Calculated properties

With r²SCAN, we obtain for a sheet of TaTe2 a min. optical phonon freq. at Γ (imag. as negative) of 109.8 cm^-1.
With LDA, we obtain for ordered In0.5Ga0.5N (P-4m2, tetragonal) a C33 of 235.0 GPa and a C44 of 109.6 GPa.